Simulation summary

Formula & Space group & Case & Method & Remark & Result \\
\hline
tetragonal VO$_2$ (vanadium dioxide) & I4/m & under an applied pressure of 15 GPa & LDA & doubtful: the average over energy may be far from the value at the Fermi level itself, and can even change the other way & N(E) within ~0.4 eV of E$_F$ 0.481 states/eV per atom; near-E$_F$ spin polarization 61.43 % \\
monoclinic ordered W$_{0.5}$Mo$_{0.5}$Te$_2$ & P2$_1$/m & uniaxial strain ε = +1.5% along [100] & GGA-PBEsol & - & N(E) within ~0.4 eV of E$_F$ 0.354 states/eV per atom \\
hexagonal Ta$_3$SnSe$_6$ & P6$_3$/mcm & same cell size and shape as Ta$_3$SnS$_6$ & GGA-PBE & - & N(E) within ~0.4 eV of E$_F$ 0.301 states/eV per atom \\
Cr5Te8 & C2/m & -1% biaxial strain in the (001) plane & GGA-PBE & - & N(E) within ~0.4 eV of E$_F$ 0.323 states/eV per atom; near-E$_F$ spin polarization 18.31 %; largest single-site spin moment (m$_{max}$) 3.300 Bohr magnetons \\
orthorhombic ThMoB$_4$ & Cmmm & - & LAK & - & N(E) within ~0.4 eV of E$_F$ 0.323 states/eV per atom \\
AlB5P6 & Amm2 & at 2 GPa & PBE+D3(BJ) & - & N(E) within ~0.4 eV of E$_F$ 0.081 states/eV per atom \\
trigonal ZrWMo$_4$N$_6$ & P3m1 & under an applied pressure of 2 GPa & rev-vdW-DF2 & - & N(E) within ~0.4 eV of E$_F$ 0.412 states/eV per atom \\
W2NCl8 & P-1 & -1% biaxial strain in the (001) plane & rev-vdW-DF2 & doubtful & N(E) within ~0.4 eV of E$_F$ 0.420 states/eV per atom \\